DFT results

When ordered In0.5Al0.5P0.5As0.5 (P3m1, No. 156) is calculated with HSEsol, the theoretical band gap is 1.40 eV.

When IrNiSi (P63/mmc, No. 194) is calculated with revPBE (remark: without LO-TO splitting), the highest zone-center phonon is 384 cm-1.

When Ba2PbSnO6 (P4/mmm, No. 123) is calculated with GGA-PBE (remark: doubtful), the density of states within about 0.2 eV of the Fermi level is 0.086 states/eV per atom.

We ran GGA-PBEsol on Hf2NbN3 (Immm, No. 71) and found that its density of states within about 0.2 eV of the Fermi level is 0.309 states/eV per atom.